Computed values

DFT (LDA) predicts that the (100) surface of YCuBC (P4/nmm) (8.9 Å film) has a DOS near EF (about ±0.2 eV) of 0.355 states/eV per atom.
BEEF-vdW predicts that the (11-20) surface of CaLa2Ir (R-3m) (6.2 Å film) has a DOS near EF (about ±0.2 eV) of 1.228 states/eV per atom.
DFT (LDA) gives the (11-20) facet of trigonal Au1 Ni1 Sb1 Sn1 (No. 156) (film thickness 4.1 Å) a DOS near EF (about ±0.2 eV) of 0.618 states/eV per atom.
DFT (LDA) gives the (100) surface of BaYb2NiO5 (Immm) (5.5 Å film) a DOS near EF (about ±0.2 eV) of 2.044 states/eV per atom, a spin polarisation near the Fermi level of -78.23 % and a largest atomic spin magnetic moment of 1.268 μB.
BLYP gives the (0 0 1) facet of orthorhombic Au2 Hf1 Pd1 (No. 59) (film thickness 20.0 Å) a DOS near EF (about ±0.2 eV) of 0.475 states/eV per atom.
DFT-HSE06 gives purple plague (AuAl2) (No. 225) a DOS near EF (about ±0.2 eV) of 0.266 states/eV per atom and a mean carrier speed at the Fermi energy of 12.45 10⁵ m/s.
HSEsol predicts that the (1 0 0) facet of tetragonal Ge2 V1 (No. 139) (film thickness 4.9 Å) has a DOS near EF (about ±0.2 eV) of 0.500 states/eV per atom.
DFT-r2SCAN gives the (10-10) facet of trigonal Cu2 Mg1 Pd3 (No. 164) (film thickness 14.7 Å) a DOS near EF (about ±0.2 eV) of 0.248 states/eV per atom.
DFT (LDA) gives the (0 1 0) facet of monoclinic Ga3 Pd1 Sn1 (No. 11) (film thickness 3.9 Å) a DOS near EF (about ±0.2 eV) of 0.370 states/eV per atom.
HISS predicts that the (11-20) facet of hexagonal Hf3 O1 (No. 182) (film thickness 13.8 Å) has a DOS near EF (about ±0.2 eV) of 0.452 states/eV per atom.
rev-vdW-DF2 predicts that the (11-20) facet of trigonal Ba1 Pt1 Sr1 (No. 156) (film thickness 8.8 Å) has a DOS near EF (about ±0.2 eV) of 0.360 states/eV per atom.
HISS gives the (1 1 0) facet of tetragonal Hf4 Sc1 Zn5 (No. 123) (film thickness 9.2 Å) a DOS near EF (about ±0.2 eV) of 0.520 states/eV per atom.
DFT-HSE06 gives hexagonal N1 Sc1 Sn1 Ti1 (No. 186) a DOS near EF (about ±0.2 eV) of 0.374 states/eV per atom.
r²SCAN+D3(BJ) predicts that the (10-10) facet of hexagonal Ca3 Cu1 In3 Si2 (No. 189) (film thickness 6.2 Å) has a DOS near EF (about ±0.2 eV) of 0.786 states/eV per atom.
DFT-r2SCAN predicts that the (0 1 0) facet of monoclinic N2 O1 Zr8 (No. 12) (film thickness 7.6 Å) has a DOS near EF (about ±0.2 eV) of 0.715 states/eV per atom.
optB88-vdW gives the (1 1 0) facet of cubic Au1 Mo1 Ti2 (No. 225) (film thickness 4.5 Å) a DOS near EF (about ±0.2 eV) of 1.091 states/eV per atom.
DFT-r2SCAN predicts that the (10-10) facet of hexagonal Pt1 Sc6 Te2 (No. 189) (film thickness 20.1 Å) has a DOS near EF (about ±0.2 eV) of 1.065 states/eV per atom.
HISS gives a (101) film of NbIr (about 9 Å thick) a DOS near EF (about ±0.2 eV) of 0.636 states/eV per atom.
PBEsol+SOC gives the (1 0 0) facet of tetragonal Al1 Ba1 Pd1 Si2 (No. 119) (film thickness 4.3 Å) a DOS near EF (about ±0.2 eV) of 0.326 states/eV per atom.
DFT (LDA) gives rock-salt USb a DOS near EF (about ±0.2 eV) of 4.047 states/eV per atom, a mean carrier speed at the Fermi energy of 0.881 10⁵ m/s, a spin polarisation near the Fermi level of 83.86 % and a largest atomic spin magnetic moment of 2.145 μB. In experiments on USb (Fm-3m), the ordered moment is 2.73 μB (for U).
DFT-r2SCAN predicts that tetragonal As1 Y1 Zr1 (No. 129) has a DOS near EF (about ±0.2 eV) of 0.826 states/eV per atom.
BEEF-vdW gives the (1 0 0) facet of tetragonal Ir3 Rh1 (No. 139) (film thickness 3.8 Å) a DOS near EF (about ±0.2 eV) of 2.001 states/eV per atom.
DFT-HSE06 predicts that the (010) surface of Ca3PdCu (P21/m) (8.3 Å film) has a DOS near EF (about ±0.2 eV) of 0.465 states/eV per atom.
DFT-r2SCAN gives the (110) surface of CuAu5Sn4 (I4) (17.8 Å film) a DOS near EF (about ±0.2 eV) of 0.388 states/eV per atom.